[r2SCAN+rVV10] MgI2(0001) [P-3m1] with a NbSb2(20-1) [C2/m] overlayer: shortest distance across = 3.88 Å, interface dipole = 0.301 eV
[DFT-r2SCAN] Mn4Fe8AlB4 [P-4m2, #115]: formation energy = -0.23 eV per atom
[DFT-r2SCAN] ZnMnO2 [Pmc21, #26]: volume = 12.4 Å³ per atom
[r2SCAN+rVV10] Ba2PbO4(001) [I4/mmm] with a FeAl3Si2(001) [Pbcn] overlayer: shortest distance across = 1.70 Å, interface dipole = 2.44 eV
[r2SCAN+rVV10] W(110) on Ti-ended CaTiO3(010) (orthorhombic perovskite structure): spacing = 1.57 Å
[r2SCAN+rVV10] Im-3m Mo(100) on Pm-3m TiTc(100), fit 4: work of separation = 8.35 J/m², shortest distance across = 2.64 Å, contact potential = -0.172 eV
[r2SCAN+rVV10] BAs(111)A [F-43m] with an Ag(111) [Fm-3m] overlayer, coincidence cell 3 (remark: this method failed a lab check: work of separation): work of separation = 1.53 J/m²
[r2SCAN+rVV10 with HSE06 band edges] Si2N2O(110) [Cmc21]/GaN(10-10) [P63mc]: valence offset (film less substrate) = -0.278 eV, conduction offset (film less substrate) = 3.17 eV
[DFT-r2SCAN] Zr3P (310) [P42/n, #86]: work function = 3.25 eV
[r2SCAN+rVV10] Li2Te(111) [Fm-3m] with an Au(111) [Fm-3m] overlayer: shortest distance across = 2.51 Å, interface dipole = 1.98 eV
[r2SCAN+rVV10] bilayer Zr5P2Se4 (remark: this method failed a lab check: work of separation): work of separation = 0.384 J/m²
[r2SCAN+rVV10] Zn3Mo2O9(001) [P21/m] with an AlAs(111)A [F-43m] overlayer: work of separation = 1.49 J/m², shortest distance across = 1.78 Å, interface dipole = 0.772 eV
[r2SCAN+rVV10] SnO2(100) [P42/mnm] with a Co2FeAl(110) [Fm-3m] overlayer: shortest distance across = 1.79 Å, interface dipole = -1.23 eV
[DFT-r2SCAN] Ti4Ta9V5Ge6C12 [P3m1, #156]: strain at the best match to 4H-SiC(0001) that keeps its symmetry = 1.0 %, smallest cell that fits 4H-SiC(0001) within 2% = 8 Å², strain at the best simple match to 4H-SiC(0001) that keeps its symmetry = 1.0 %, strain at the best simple match to 4H-SiC(0001) = 1.0 %
[HSE06+SOC] Si1−xGex (x = 0.15625)/Si1−xGex (x = 0.4375) heterojunction, strained to Si0.75Ge0.25 (001): electron barrier from the first layer into the second = 0.179 eV, hole barrier from the first layer into the second = -0.253 eV, theoretical first layer's gap = 1.01 eV, theoretical second layer's gap = 0.936 eV
[DFT-r2SCAN] TmNi2RuBe2 [Cmmm]: formation energy = -0.45 eV per atom
[DFT-r2SCAN] Fe8Co5B2 [I41/amd, #141]: shear modulus = 125 GPa, Young's modulus = 311 GPa
[r2SCAN+rVV10] CuAl2(110) [I4/mcm] with a PtCoO2(0001) [R-3m] overlayer: work of separation = 6.59 J/m², shortest distance across = 2.47 Å, contact potential = 0.805 eV
[r2SCAN+rVV10] RbI(100) [Fm-3m] with a TlBr(110) [Pm-3m] overlayer: work of separation = 0.268 J/m², shortest distance across = 3.41 Å, interface dipole = 0.302 eV
[r2SCAN+rVV10] Cu2GeSe3(010) [Cc] with a GdGaO3(001) [Pnma] overlayer: work of separation = 1.25 J/m², shortest distance across = 1.86 Å, interface dipole = -1.42 eV
[DFT-r2SCAN] Nb9AuIn [I4mm]: formation energy = -0.06 eV per atom
[a dielectric-dependent hybrid+SOC] SrSnO3/AgNbO3 heterojunction, strained to GdScO3 (001): hole barrier from the first layer into the second = -1.39 eV, theoretical first layer's gap = 4.50 eV, theoretical second layer's gap = 2.27 eV
[r2SCAN+rVV10] VH2(111) [Fm-3m] with an Au(111) [Fm-3m] overlayer, coincidence cell 2: work of separation = 1.82 J/m², shortest distance across = 2.00 Å, contact potential = 0.685 eV
[DFT-r2SCAN] ZrOsB [I41md, #109]: strain at the best match to diamond(001) that keeps its symmetry = 8.2 %, smallest cell that fits diamond(001) within 2% = 127 Å², strain at the best simple match to diamond(001) that keeps its symmetry = 8.2 %, strain at the best simple match to diamond(001) = 8.2 %